[r2SCAN+rVV10] α-cristobalite SiO2(101) with 4.9 single silanols per nm², reaction O-Sb(OEt)2* + Te(SiMe3)2 → O-Sb(OEt)(Te(SiMe3))* + SiMe3(OEt) (ligand swap with a co-reactant; following O-H* + Sb(OEt)3 → O-Sb(OEt)2* + EtOH; the grafted Sb is bonded to one O of the surface), 1.63 nm² cell: d(Sb–Te) at the TS (bond formed) = 3.15 Å, d(Si–O) at the TS (bond formed) = 2.00 Å, d(Te–Si) at the TS (bond cleaved) = 2.85 Å, d(Sb–O) at the TS (bond cleaved) = 2.08 Å, lower-bound estimate of the transition structure's imaginary frequency = 86 1/cm